Calculated properties

Within r²SCAN+rVV10, the etch step H2O2(g) → H2O (near the surface, with no covalent bond to it) + O (on the site's own Si and its neighbour Si), with the surface's Si-Si parted (the first reaction of H2O2 near the Si-Si back bond of (*O)(*Si)(*SiH)SiH; O inserted in one of its back bonds) on silicon (100)-(2×1) with a single hydrogen on each dimer atom (surface area of 1.18 nm² per cell) is found to have a zero-point correction to the activation barrier (from the adsorbed state) of -0.05 eV, a zero-point correction to the transition-state energy (relative to the separated reactants) of 0.00 eV, a zero-point correction to the adsorption energy before reaction of 0.05 eV and a zero-point correction to the reaction energy (from the separated reactants to the product) of 0.05 eV.

The reaction O-H* + Hf(NEtMe)4 → O-Hf(NEtMe)3* + HNEtMe (first ligand exchange) on amorphous SiO2 with a surface OH concentration of 4.1 per nm² (A = 1.45 nm² per surface cell) was studied in r²SCAN+rVV10 (remark: one patch of a glass that a learned potential made), where its zero-point correction to the activation barrier (from the adsorbed state) equals -0.06 eV, its zero-point correction to the transition-state energy (relative to the separated reactants) equals -0.03 eV, its zero-point correction to the adsorption energy before reaction equals 0.03 eV and its zero-point correction to the reaction energy (from the separated reactants to the separated products) equals 0.05 eV.

Within r²SCAN+rVV10, the reaction Br* + H* → HBr(g) (recombinative desorption) at two neighbouring top atoms (Ge-Br and Ge-H) on Si(111) surface with its remaining dangling bonds terminated by H (A = 1.15 nm² per surface cell) is found to have a zero-point correction to the activation barrier of -0.09 eV and a zero-point correction to the reaction energy (to the separated products) of -0.07 eV.